Q: What does r2SCAN give for monoclinic ThC₂?
A: The width of the clear window above the lowest plasmon is 0.00 eV, the width of the hyperbolic range of photon energy is 0.09 eV, the chroma C* is 18, the lightness L* is 87, the redness a* is -5 and the yellowness b* is 18.

Task: estimate the r2SCAN result for rhombohedral LiSbF₆ [R3̄].
Answer: static dielectric constant 4.9

Q: What does r2SCAN give for tetragonal Th₃Si₄ [P4̄m2]?
A: The magnetic moment is 0.00 μB per atom.

Task: estimate the r2SCAN, harmonic result for cubic SrIrSi [P2₁3].
Answer: lowest optical phonon at Γ (negative if imaginary) by r2SCAN 55 cm⁻¹, highest phonon at Γ without the LO shift by r2SCAN 393 cm⁻¹, lowest phonon among the waves that double the cell (negative if imaginary) by r2SCAN 37 cm⁻¹, most imaginary phonon (negative, or 0 if there is none) by r2SCAN 0 cm⁻¹, top of the phonon spectrum by r2SCAN 396 cm⁻¹ and mean phonon frequency by r2SCAN 166 cm⁻¹

Q: What does r2SCAN, for the best-conducting or the mean polarisation give for orthorhombic Ca₂Pd₂Hg [Immm]?
A: The energy of the lowest plasmon for the best-conducting or the mean polarisation is 9.44 eV.

Q: What does HSE06 give for Ba(N3)Cl [P21/m] (remark: without LO-TO splitting)?
A: The highest zone-center phonon is 2182 cm⁻¹.

Q: What does r2SCAN give for monoclinic VO₂F [Cc] (remark: without LO-TO splitting)?
A: The highest zone-center phonon is 1021 cm⁻¹.

Q: What does r2SCAN give for orthorhombic Pb(NO₃)F [Imm2]?
A: The density is 4.95 g/cm³, the energy above competing phases is 61 meV/atom and the cohesive energy is 3.88 eV/atom.

Task: estimate the PBEsol result for tetragonal CaNiN [P4/mmm].
Answer: phonon-limited resistivity at 300 K 3.7 μΩ cm

Q: What does HSE06 give for tetragonal TaNb₅As₄Se₁₀ [I4mm]?
A: The calculated least direct gap is 1.45 eV, the calculated band gap with spin-orbit coupling is 1.26 eV, the density is 7.68 g/cm³ and the energy above competing phases is 56 meV/atom.

Q: What does r2SCAN give for tetragonal Tl₄SiO₄ [P4₂/n]?
A: The hole mass in the heaviest direction is 2.04 mₑ, the holes' distance to the next band at their edge is 0.00 eV, the electrons' least distance to the next band, among the states near their edge is 0.12 eV, the holes' least distance to the next band, among the states near their edge is 0.00 eV, the distance from the electrons' edge to the other spin's is 0.00 eV and the distance from the holes' edge to the other spin's is 0.00 eV.

Q: What does r2SCAN give for trigonal In₂Se₃ [P31m]?
A: The magnetic moment is 0.00 μB per atom.

Q: What does r2SCAN+rVV10 give for triclinic LiCl₃·2H₂O [P1]?
A: The formation energy is -1.08 eV per atom.

Q: What does PBE give for MgPt4Al4 [R-3m]?
A: The formation energy is -0.91 eV per atom.

Task: estimate the r2SCAN result for monoclinic V₂WO₈ [Cm].
Answer: formation energy -2.39 eV per atom

Q: What does r2SCAN give for tetragonal DyTl₂In [P4/mmm]?
A: The formation energy is -0.36 eV per atom.